- layer of atomic O on the Al/Rh-terminated RhAl(110) surface, 5.3 at./nm² of O: RPBE on rescaled rev-vdW-DF2 geometries (remark: the same calculation in rev-vdW-DF2 missed its lab check on pure metals) mean adsorption energy per O atom (O taken from gaseous H2O minus H2, negative if exothermic) -0.37 eV
- layer of atomic O on the Al/Ni-terminated NiAl(110) surface, 10.0 at./nm² of O: RPBE on rescaled rev-vdW-DF2 geometries (remark: the same calculation in rev-vdW-DF2 missed its lab check on pure metals) mean adsorption energy per O atom (O taken from gaseous H2O minus H2, negative if exothermic) -0.69 eV
- layer of atomic O on the Al-terminated γ-TiAl(110) surface, indices of the four-atom cell, 4.4 O atoms/nm²: rev-vdW-DF2 (remark: this method missed its lab check on pure metals) mean adsorption energy per O atom (O taken from gaseous H2O minus H2, negative if exothermic) -1.98 eV
- layer of atomic O on the Si-terminated CoSi2(111) surface, 4.0 at./nm² of O: r2SCAN+rVV10 on rescaled rev-vdW-DF2 geometries (remark: the same calculation in rev-vdW-DF2 missed its lab check on pure metals; the thin clean slab is slightly more stable with its upper planes slid) mean adsorption energy per O atom (O taken from gaseous H2O minus H2, negative if exothermic) -0.30 eV